Calculated properties

With DFT-r2SCAN, we obtain for Mg2OSe (space group Pmmn) a mean atomic volume of 15.1 Å³/atom.
Calculations on Sc2Zr2GeS8 (space group P21/c) with DFT-r2SCAN yield a density of 3.34 g cm⁻³, a formation energy ΔE_cp relative to the most competing phases of 56 meV per atom and an E_coh per atom of 5.27 eV/atom.
With DFT-r2SCAN, we obtain for Be4CdPo3Te2 (space group Imm2) an elastic shear modulus of 29 GPa and a Young modulus of 73 GPa.
With DFT-r2SCAN, we obtain for tantalum hemicarbide(10-14) (space group R-3m) a workfunction of 4.41 eV.